Simulation summary

Within rev-vdW-DF2//r2SCAN+rVV10, the reaction HCl(g) → HCl(surface, split or whole) on siloxane-bridged α-quartz SiO2(0001) with 3.5 HCl/nm² adsorbed on the bare surface (1.44 nm^2 surface supercell) (remark: not checked against measurements; a rebuilt layer, which a real surface needn't reach) is found to have a mean energy change of the reaction on going from 2.8 nm⁻² to this coverage of -0.86 eV.
The removal of one surface atom as Zr(g) on initially bare (100) surface of ZrN after replacing 4.8 N per nm² with 2 O each (0.84 nm^2 surface supercell) was studied in RPBE//r2SCAN+rVV10 (remark: not checked against measurements; a rebuilt layer, which a real surface needn't reach; an upper bound), where its energy of removal at the most favourable site found, using surface ligands where any are needed equals 6.66 eV.
A Si–Lu defect pair (Si_Hf–Lu_Hf) in m-hafnia (charge 0, spin 1/2, about C1 symmetry, nucleus: Lu with 7 O at 2.13 to 2.85 Å, part of the defect, 4.64 Å from the atom with the most spin) was studied in PBEsol on HSE06 geometries (remark: a lower, rearranged state exists), where its spin-up minus spin-down electron count in the atom's Voronoi cell equals 0.005 electrons.
A vacancy–Be defect pair (Vac_N–Be_Ga) in wurtzite gallium(III) nitride (No. 186) (spin-polarized, total moment 1 μB at charge state +1 and 0 μB at charge state 0) was studied in DFT (r2SCAN) (remark: one charge is never the lowest (negative U); this method missed its lab check), where its charge-state transition level (+/0) referenced to the VBM equals 0.36 eV and its charge-state transition level (+/0) under the CBM equals 2.00 eV.
Within DD-PBE0 on HSE06 geometries, a vanadium-on-Mg substitution in MgO (magnesia) (No. 225) (charge +1, spin 1, about D4h symmetry, nucleus: O with 1 V at 2.08 Å and 5 Mg at 2.11 to 2.14 Å, 2.08 Å from the atom with the most spin, mean of 2 alike) is found to have a Fermi contact hyperfine coupling a_iso of ¹⁷O of 0.79 MHz, an A_dip(¹⁷O) (A∥ = A_iso + 2A_dip) of 1.63 MHz, a ¹⁷O quadrupole coupling constant of -1.45 MHz and a spin-up minus spin-down electron count in the atom's Voronoi cell of 0.037 electrons.
Within transition-state theory on rev-vdW-DF2//r2SCAN+rVV10, the etch step CHF3(g) → CHF2 (on 1 P) + F (on 1 Ga) (CHF3 breaking its C-F bond) on bare GaP(110) (1.25 nm² cell) (remark: not checked against measurements) is found to have a log10 of the rate per vacant site in s⁻¹ for barrier crossing from the gas phase, 1 Torr and 25 °C of -15.5, a log10 of the rate per vacant site in s⁻¹ for barrier crossing from the gas phase, 1 Torr and 250 °C of -8.2, a log10 of the rate per vacant site in s⁻¹ for barrier crossing from the gas phase, 1 Torr and 600 °C of -4.0, a log10(k/s⁻¹) from the adsorbed state at 25 °C of -8.5 and a log10(k/s⁻¹) from the adsorbed state at 250 °C of 0.0.
Within hybrid DFT (HSE06), a Te-on-O substitution (Te_O) in alpha-aluminum oxide (No. 167) (spin-polarized, total moment 0 μB at charge state +2 and 1 μB at charge state +1) (remark: such barriers missed their lab check, and real ones can be far lower) is found to have a ΔE_b for electron capture, q = +2 (classical, from potential energy curves along the configuration coordinate) of 1.34 eV, a Marcus barrier for electron capture in charge state +2 of 1.14 eV, a classical h⁺ capture barrier (CCD curve crossing, q_initial = +1) of 0.76 eV and a Marcus barrier for hole capture in charge state +1 of 0.45 eV.
Cl diffusion into the Si-terminated (112) surface of tetragonal MoSi2 (θ_Cl = 1.2 atoms/nm², lowest surface minimum → lowest subsurface minimum ≤ 2.15 Å deep) was studied in BEEF-vdW on rescaled rev-vdW-DF2 geometries (remark: not checked against measurements; a lower route may have been missed; the saddle leads to a state with a displaced host atom), where its overall classical barrier height (ZPE excluded) equals 8.76 eV.
Within HSE06 on r2SCAN+rVV10 geometries, polar orthorhombic (Pca21) HfO2 with Ca on 3.12% of the cation sites, compensating vacancies on 1.56% of the O sites and uncompensated vacancies on 3.12% of the O sites (stress-free, one quasi-random Hf31CaO61 cell, uniform polarization reversal with oxygen crossing the cation planes, through Pbcm) (remark: not checked against measurements) is found to have a ferroelectric switching energy barrier of 194.7 meV per formula unit.
Within HSE06-D3(BJ)//r2SCAN+rVV10, the reaction GeH3C4H9(g) → GeH2C4H9* + H* (dissociative adsorption) at neighbouring atoms of two dimers in one row (bare Si and bare Si) on clean Si(001)-2×1 (2.36 nm² cell) (remark: not checked against measurements; a state with two lone dangling bonds may have a lower, spin-polarized form) is found to have a reaction energy ΔE (separated reactants → product) of -2.52 eV.
Within DFT (r2SCAN), an O atom (bonded to 3 In; 3.77 Å from the defect) at interstitial H (charge -1; as a hydroxyl; nearest metals In at 2.4 Å, In at 2.7 Å, In at 2.8 Å, Ga at 2.9 Å and In at 3.4 Å) in amorphous mixed oxide of indium, gallium and zinc in the atomic proportions 10:1:1 (remark: such values missed their lab check; a learned potential made the glass; the structure isn't a minimum in HSE06; it may ionize in a larger cell; metals trap two of the electrons, and in HSE06 such forms are almost never as stable as charge +1; includes a lasting rearrangement of the glass) is found to have a ¹⁷O QCC (C_Q) of 4.16 MHz and an asymmetry η_Q of the quadrupole coupling tensor of 0.89.
Within HSE06 on r2SCAN geometries, a Zn atom (bonded to 5 O; 2.13 Å from the defect) at an O vacancy holding one H (charge -1; as H on metal; the missing O was bonded to 2 In, 1 Ga and 1 Zn; nearest metals In at 2.1 Å, Zn at 2.1 Å, Ga at 2.3 Å, In at 2.9 Å and Ga at 3.4 Å) in amorphous mixed oxide of indium, gallium and zinc in the atomic proportions 2:3:1 (remark: such values missed their lab check; a learned potential made the glass; it may ionize in a larger cell; metals trap two of the electrons, and in HSE06 such forms are almost never as stable as charge +1) is found to have a C_Q(⁶⁷Zn) of -15.8 MHz.
A vacancy–Li defect pair (Vac_N–Li_Al) in wurtzite aluminum nitride (charge -2, spin 1/2, about Cs symmetry, nucleus: N with 4 Al at 1.88 to 1.92 Å, 1.92 Å from the atom with the most spin, mean of 2 alike) was studied in hybrid DFT (HSE06), where its spin-up minus spin-down p occupation in the atom's PAW sphere equals 0.015 electrons.
Within r2SCAN+rVV10, a single Ge adatom on θ-TaN(0001), with a full layer of NH in the places of the next N (remark: this method missed its lab check on barriers; the program warned about an electronic state; the slab's magnetism may be an artefact; an idealized termination) is found to have a lowest hopping diffusion barrier of 0.536 eV.
Within r2SCAN molecular dynamics, the recoil ejection of TiCl from the surface of Cl-modified TiN(100) (1.4 Cl nm⁻² added to the bare surface) (TiCl launched as a whole with 8.739 eV along the outward normal, its Ti having 5 bonds to surface N and lying 2.35 Å below the outermost atom, 0.71 nm² surface cell, T = 0 K, single trajectory) is found to have a TiCl height at 153.86 fs relative to its initial position of 3.53 Å and a TiCl height at 201.58 fs relative to its initial position of 4.00 Å.
dissociation of adsorbed Ir(cyclo[CCHCHCHCH])(C2H4)2 into Ir(C2H4)2* and cyclo[CCHCHCHCH]* on Ir(211) was studied in harmonic transition-state theory on r2SCAN+rVV10//rev-vdW-DF2 (remark: the same calculation in rev-vdW-DF2 missed its lab check on barriers; an adsorbate's ring lies on the surface, and has nearly left its metal; the barrier may be too low, as DFT didn't follow the whole path), where its log10(k_f/s⁻¹) at 200 °C equals 5.4, its log10(k_f/s⁻¹) at 300 °C equals 6.6 and its log10(k_f/s⁻¹) at 400 °C equals 7.5.
The band of the symmetric C-H stretch of CH3 bonded to C (2 modes per cell) at the reacting site after the step O-AlMe(OiPr)* + H2O → O-Al(OH)(OiPr)* + CH4 (earlier: AlMe2(OiPr) monomer binds at O-H and loses Me as CH4) on amorphous InGaZnO4 with 6.9 OH per nm² (1.2 nm² cell) was studied in DFT-PBEsol (remark: one small patch, and a learned potential made the glass; the product may have lower forms), where its average length of the bonds undergoing the stretching vibration equals 1.104 Å.
an extra Ti atom in organosilicate glass (SiCOH) with one methyl group to each Si (charge +2, Fermi level at mid-gap, mean over cells' lowest sites) was studied in DD-PBE0 on r2SCAN geometries (remark: not checked against measurements; the glass is a bond-switching model), where its dissolution energy with respect to a free Ti atom equals -3.11 eV.
Within optB88-vdW//rev-vdW-DF2, atomic H adsorbed on Al-terminated RuAl(100) precovered with 2.5 acac per nm² (1.61 nm² cell, acac: acetylacetonate) (remark: the same calculation in rev-vdW-DF2 missed its lab check on clean surfaces) is found to have a formation energy w.r.t. H2 gas of -0.33 eV.
Within PBE0-D3(BJ) on r2SCAN+rVV10 geometries, the reaction Si-Si + H2S → Si-SH + H-Si of one molecule with one Si-Si bond in hydrogenated amorphous silicon-carbon alloy (a-SiC:H) with 42 at.% H (model composition Si40C44H60) (at one 2.21 Å bond picked for a low transition state, with the attacked Si bonded to 1 H, 2 C and 1 Si, and the leaving Si to 3 C and 1 Si at angles of 88°, 100° and 115° to the bond) (remark: not checked against measurements; the glass is a bond-switching model) is found to have an insertion energy of the intact molecule from the gas phase to a site beside the bond in the empty glass of -0.08 eV.
Within PBE0-D3(BJ)/SMD//B3LYP-D4, the cleavage of the Si–O bond in Si(CH2CH2CF3)(CH3)2-OSiH3 (a model cluster for a silylated oxide or low-k dielectric) by aqueous OH⁻ (associative attack at 1 molar etchant, with 3 more water molecules included explicitly) (remark: this method missed its lab check) is found to have a Gibbs free energy barrier at 25 °C (largest rise from the reactants or any preceding minimum) of 77.9 kJ/mol and a base-10 logarithm of the per-bond Eyring rate in s⁻¹ at 25 °C and an etchant concentration of 1 mol L⁻¹ of -0.9.
the aqueous oxidation of the Si-H bond of SiH2(GeH3)-H (a cluster model of SiGe) by peracetic acid with HF (3 further explicit waters, etchant at 1 mol/L, its parts already together, multistep oxidation) was studied in B3LYP-D4/C-PCM (remark: this method missed its lab check), where its free energy rise between the two structures that determine the ωB97M-V barrier (25 °C) equals 125.6 kJ/mol.
Within LAK on r2SCAN geometries, an O atom (bonded to 4 Zn at 1.95 to 2.11 Å) in amorphous mixed oxide of indium, gallium and zinc in the atomic proportions 1:3:6 (pristine structure from quench run 6) (remark: such values missed their lab check; a learned potential made the glass) is found to have a ¹⁷O QCC (C_Q) of 3.33 MHz.
A Ga atom (bonded to 5 O; 3.96 Å from the defect) at an O vacancy holding one H (charge +1; as H on metal; the missing O was bonded to 3 In and 1 Ga; nearest metals In at 2.2 Å, In at 2.2 Å, In at 2.2 Å, Ga at 2.3 Å and Ga at 4.0 Å) in a-InGaO (In:Ga = 2:1) was studied in LAK on r2SCAN geometries (remark: such values missed their lab check; a learned potential made the glass), where its ⁷¹Ga quadrupolar coupling constant C_Q equals -14.1 MHz.
Within r2SCAN with half a core hole, an O atom (of a hydroxyl; neighbours Zn at 2.04 Å (which has 4 O), Zn at 2.05 Å (4 O), Zn at 2.12 Å (4 O); H at 0.979 Å; 0.98 Å from the defect) at interstitial H (charge +1; as a hydroxyl; nearest metals Zn at 2.3 Å, Zn at 2.4 Å, Ga at 2.5 Å, Zn at 2.5 Å and Zn at 2.5 Å) in a-GaZnO (Ga:Zn = 1:2) (broadening of 1 eV, energy axis shifted so the ZnO peak matches experiment) (remark: not checked against measurements; a learned potential made the glass) is found to have a maximum cross section σ_max of the sole O K-edge absorption peak of 1.62 Mb.
P42/nmc tetragonal Hf0.75Zr0.25O2, Ba on 3.12% of cation sites, compensating O vacancies on 1.56% of O sites (zero external stress, random alloy modelled by one Hf23Zr8BaO63 SQS) was studied in HSE06 on r2SCAN+rVV10 geometries (remark: not checked against measurements; the tetragonal cell is distorted, and is tetragonal only on average), where its calculated VBM–CBM gap (counting any defect levels) equals 5.69 eV.
Within PBEsol on HSE06 geometries, Mg on Zr's site next to Y on Zr's site in monoclinic ZrO2 (P21/c) (charge 0, spin 1/2, about C1 symmetry, nucleus: Y with 7 O at 2.17 to 2.40 Å, part of the defect, 3.23 Å from the atom with the most spin) (remark: the isotropic part lacks core polarization) is found to have a ⁸⁹Y Fermi contact coupling a_iso of -0.99 MHz and an anisotropic ⁸⁹Y hyperfine parameter b (A∥ = a + 2b) of -0.83 MHz.
Within ωB97X-D3(BJ), gaseous BMe3(thf)⁺ (doublet, cation of: trimethyl(tetrahydrofuran)boron) is found to have a smallest boron–carbon internuclear separation (central atom to ligand) of 1.571 Å, a maximum B–C distance (central atom to ligand) of 2.183 Å, a d(B–O) of 1.486 Å, a smallest ∠(C–B–C) of 98 deg, a maximum bond angle θ(C-B-C) of 125 deg and a min ∠C-B-O of 98 deg.
Within rev-vdW-DF2, Cu(hfac)(vtms) adsorbed on Al-terminated θ-CuAl2(001) precovered with 13.7 H per nm² (1.83 nm² cell, hfac: hexafluoroacetylacetonate, vtms: vinyltrimethylsilane, SiC5H12) (remark: the surface itself rearranges; the layer rearranges into a higher form than its reference, and a lower one may exist; it may split as it lands; may include a further rebuilding of the surface) is found to have a net atoms-in-molecules (AIM) charge of the adsorbate of -2.44 e, a ΔWF on adsorption of -0.46 eV and a maximum harmonic vibrational wavenumber of the adsorbate of 3103 cm^-1.
an O vacancy near the o-Hf0.5Zr0.5O2(100)/a-Al2O3 interface (5.9 Å into the orthorhombic Hf0.5Zr0.5O2 from interface 1, at a site bonded to 1 Hf + 2 Zr, Fermi level at the VBM of orthorhombic Hf0.5Zr0.5O2, against O2 molecules) was studied in DFT (r2SCAN) (remark: one site in one model; the defect moves or rebonds away from this site; not checked against measurements), where its formation energy of the defect with charge q = +2 equals -0.79 eV.
Within ωB97X-D3(BJ), the transition state for the oxidative addition reaction IrCl(CO)3 + SiH2Cl2 → Ir(SiH2Cl)Cl2(CO)3 in the gas phase (reaction path with 2S+1 = 1) is found to have an imag. freq. (abs. value) of 136 cm^-1 and a Hirshfeld partial charge summed over the first reactant's atoms of 0.13 e.
Within DFT-PBEsol, the band of the antisymmetric Pt-C stretch of CH3 bonded to Pt (one mode per cell) at the reacting site after the step Pt(MeCp)Me3 → Pt(MeCp)Me2* + Me* on Ru(0001) with 0.25 ML of O in hcp hollows, (2×2) (supercell cross-section 1.0 nm²) (remark: such values missed their lab check in r2SCAN+rVV10; the product may have lower forms) is found to have a band position (harmonic approximation) of 523 cm^-1.